Simulation summary

quartz-type gallium arsenate | r2SCANh | static dielectric constant ε0: 5.8
ordered Bi₂Te₂.₅S₀.₅ (Cm) | r2SCAN+D4 | static dielectric constant ε0: 84.8
ScNb2O6 (P42/mnm) | PBEsol+U | static dielectric constant ε0: 43.9
wurtzite zinc oxide (P6₃mc) | B3LYP | static dielectric constant ε0: 8.8 [expt.: static permittivity = 8.84 (compressional-mode transducer orientation)]
pyrochlore terbium stannate | r2SCAN | static dielectric constant ε0: 18.2
ordered Hf₀.₇₅Zr₀.₂₅O₂ (I4̄2m) | r2SCAN | static dielectric constant ε0: 91.9
CsSbTeO₆ (Imma) | r2SCANh | static dielectric constant ε0: 9.9
X2-scandium oxyorthosilicate | r2SCAN0 | static dielectric constant ε0: 11.9